PdNiGeSi (#26) was studied in DFT-r2SCAN, where its theoretical energy gap equals 0.00 eV.
Within DFT-PBEsol, Sc$_{2}$Ru$_{3}$Pt (#166) is found to have a ΔE$_{f}$ of -0.51 eV atom⁻¹.